DFT results

formula	space group	method	result
ScIr3Sn2	P6/mmm	r2SCAN meta-GGA	density 12.12 g/cm³; energy above competing phases 155 meV/atom; cohesive energy 5.76 eV/atom; states at Fermi level 0.35 per eV per atom
YCuSeS	P3m1, #156	r2SCAN meta-GGA	magnetic moment 0.0 μB per atom